PBEsol (partly with r2SCAN force constants) + T-matrix gives a Cr<sub>Al</sub> center in AlN (q = +1, 2 unpaired spins) (remark: not checked against measurements; the defect's scattering is probably a little low; a charged defect's resonance can depend on the cell's size; leaves out scattering by the defect's spin or reorientation) a first (lowest) phonon-scattering resonance frequency, from phase shifts, whether sharp or broad of 5.6 THz. PBEsol gives Ni diffusion in bulk fcc Rh (remark: the same calculation in r2SCAN missed its lab check) a diffusion barrier of the Ni_RhV_Rh pair of 1.74 eV.